Calculated properties

| Formula | Space group | Case | Functional | Result |
|---|---|---|---|---|
| CoPdNi4 | #6 | - | HSE06 | calculated band gap 0.00 eV |
| KYO2 | #194 | P = 10 GPa | PBEsol | bulk modulus 131 GPa |